Calculated properties

When the complex formed by Al on a lattice site and Si on a lattice site in diamond (carbon) (in its lowest form at each charge) is calculated with r²SCAN (remark: the pair may not be bound), the ε(0/-) − Ev is 2.66 eV, the dε(0/-1)/dP, referenced to the VBM is 11 meV/GPa and the linear pressure coefficient of E_CBM − ε(0/-1) is -6 meV/GPa.
We ran harmonic transition-state theory on rev-vdW-DF2 on the elementary step N2H4* → NH2NH* + H* on CH2CHCH2-covered Ir(211) with 1.8 preadsorbed CH2CHCH2 per nm² (1.09 nm² cell) (remark: this method missed its lab check on clean surfaces' barriers; any barrier to entering the layer is left out) and found that its log10(reaction probability per collision from the gas) at 300 °C, site blocking by the layer ignored is 0.0.
We ran HISS on an As dopant on a Zn site in wurtzite zinc oxide (net spin 0 μB at charge +3 and 1 μB at charge +2) (remark: one charge is never the lowest (negative U); this method missed its lab check) and found that its ε(3+/2+) − Ev is 2.96 eV and its Ec − ε(3+/2+) is 0.50 eV.
When a surface Hf atom (bonded to 6 O, and to O of the adsorbate; 1.6 Å below the adsorbate-free surface's top heavy atom; one of 2 alike) beside the adsorbed product of the step O-H* + VO(OiPr)3 → O-VO(OiPr)2* + iPrOH on hydroxylated (-111) surface of monoclinic HfO2 with 2.3 terminal and 2.3 bridging OH groups per nm² (coverage 0.76 per nm²) is calculated with HSE06 ΔSCF on r2SCAN+rVV10 geometries (remark: its lab check passed, but had no case like this; the product may have lower forms; less sure for a transition metal in a compound), the Hf 4f7/2 binding energy shift relative to the substrate peak is 0.16 eV.
When an O atom (bonded to 1 In and 2 Ga; 2.68 Å from the defect) at an O vacancy (charge 0; the missing O was bonded to 1 In and 2 Ga; nearest metals Ga at 1.5 Å, In at 2.1 Å, Ga at 2.1 Å, In at 3.0 Å and In at 3.5 Å) in amorphous In-Ga-O with In:Ga = 2:1 is calculated with r²SCAN (remark: such values missed their lab check; a learned potential made the glass), the ¹⁷O quadrupole coupling constant (C_Q) is 5.89 MHz and the ηQ is 0.26.
When the etch step (*O)SiF3 + Cl(g) → *O• + SiClF3(g) (Cl• breaking the last Si-O back bond, from the Si side; once the site has reacted with 2 HF) on a-SiO2 surface, F surface density 4.1 nm⁻² (at a site where one Si atom starts bonded to F at 1.56, F at 1.57, F at 1.57, O at 1.60 Å, 1.45 nm² cell) is calculated with HSE06-D3(BJ)//r2SCAN+rVV10 (remark: this method missed its lab check on barriers; one patch of a glass that a learned potential made; one site of one small amorphous model; semilocal DFT tends to lower or remove radicals' barriers; the surface is metastable, as it has a lower form), the Ea from the adsorbed state is 1.54 eV, the reverse activation barrier relative to the adsorbed products is 0.35 eV and the overall barrier height with desorption, max(Ej − Ei) for state j after state i is 1.72 eV.
We ran ωB97M-V/SMD//B3LYP-D4 on hydrolysis of the Si–O bond in the SiO2 cluster model Si(OSiH3)(OH)2-OSiH3 by H2O in aqueous solution (2 further explicit waters, in pure water, an alternative to the lowest path found, associative path) (remark: this method missed its lab check) and found that its Gibbs free energy barrier at 25 °C (largest rise from the reactants or any preceding minimum) is 94.7 kJ mol⁻¹.
We ran rev-vdW-DF2 on atomic Al adsorbed on Al/Cu-terminated η2-CuAl(001) (axes b < c < a) (remark: this method missed its lab check) and found that its formation energy relative to Al(s) is 0.15 eV.
We ran PW6B95-D3(BJ)//ωB97X-D3(BJ) on the abstraction reaction OH + Co(acac)2 → H2O + Co(CH3C(O)CHC(CH2)O)(acac) (gas phase) (acac: acetylacetonate) (remark: the same calculation in ωB97M-V missed its lab check on activation energies) and found that its activation enthalpy at 298 K (from separated reactants, quintet path) is -13.4 kJ/mol.
When the process 2 ZnBr2(cr) → Zn2Br4(g) (framework structure, space group I41/acd, 16 formula units per primitive cell) is calculated with rev-vdW-DF2 (remark: this method missed its lab check on differences between like compounds; this functional's sublimation energies depend on the pseudopotentials), the energy of sublimation in the static-lattice approximation is 185.4 kJ mol⁻¹ and the ΔH_subl at T = 298 K is 180.5 kJ mol⁻¹.
When an H atom (neighbours Zn at 1.68 Å (which has 3 O), In at 1.98 Å (5 O); nearest O at 2.80 and 2.84 Å) at an O vacancy holding one H (charge -1; as H on metal; the missing O was bonded to 2 In, 1 Ga and 1 Zn; nearest metals Zn at 1.9 Å, In at 2.3 Å, In at 2.3 Å, Ga at 2.5 Å and In at 3.4 Å) in amorphous oxide with a metal composition of In:Ga:Zn = 1:2:1 is calculated with HSE06 on r2SCAN geometries (remark: such values missed their lab check, which had only other elements; a learned potential made the glass; it may ionize in a larger cell; metals trap two of the electrons, and in HSE06 such forms are almost never as stable as charge +1), the ²H quadrupole coupling C_Q (eQV_zz/h) is 0.049 MHz and the ηQ is 0.65.
When a two-layer SnSSe on SnSe2 heterostructure in the AbC BaC stacking, with Se-Sn-S sequence from the bottom in the top layer (sites lettered from the bottom, anions in capitals, strained to a common lattice) is calculated with rev-vdW-DF2 (remark: not checked against measurements), the calculated bandgap is 0.52 eV.
When an N vacancy near the interface of SiO2 deposited on the polar faces of Al0.25Ga0.75N (5.9 Å into the Al0.25Ga0.75N from interface 2, the N face, (000-1), of Al0.25Ga0.75N against SiO2, at a site bonded to 2 Al + 2 Ga) is calculated with HSE06 (remark: one site in one model; this method missed its lab check), the A_iso(69Ga) of the atom with the highest spin population, q = 0 is 1352.3 MHz.
When the complex formed by a Si dopant on a Hf site and an O self-interstitial in HZO (Pc) (polar orthorhombic phase, Hf and Zr in alternate (001) planes, charge +1, spin 1/2, about C1 symmetry, nucleus: Hf with 7 O at 2.02 to 2.28 Å, 3.1 Å from the atom with the most spin) is calculated with HSE06 (remark: this charge is never the stable one), the spin density integrated over the atom's Voronoi cell is 0.009 electrons, the Np↑ − Np↓ in the atom's PAW sphere is 0.002 electrons and the d-projected spin magnetization within the atom's PAW sphere is 0.005 electrons.
When the aqueous cleavage of the Hf-O bond of Hf(OH)3-OHf(OH)3 (a cluster model of HfO2) by water (no further explicit waters, etchant at 1 mol/L, hydrolysis) is calculated with PBE0-D3(BJ)/SMD//B3LYP-D4 (remark: this method missed its lab check; the metal has fewer neighbors than in many solids, so may react far more easily than its film; the metal may hold too few waters; ωB97M-V's barriers on metals are below measured ones; forms with a further bridge, which can be much lower, were left out), the Gibbs free energy barrier at 25 °C (largest rise from the reactants or any preceding minimum) is 46.9 kJ mol⁻¹ and the common logarithm of the transition-state theory (TST) rate per bond per second in pure water at 25 °C is 4.6.
We ran r2SCAN+rVV10 on CO2 adsorbed on bare Ti(0001) (coverage 0.84 per nm², intact) (remark: the slab's magnetism is unchecked; the slab's magnetism is probably much exaggerated) and found that its deformation energy of the surface is 0.35 eV, its distortion energy of the adsorbate, E_dist,ads is 5.44 eV, its adsorbate-surface interaction energy E_int at the adsorbed geometry is -9.51 eV, its ΔEc,nl on adsorption (nonlocal dispersion term) is -0.26 eV, its change in zero-point energy upon adsorption is -0.04 eV and its highest-frequency harmonic mode of the adsorbate is 1000 cm-1.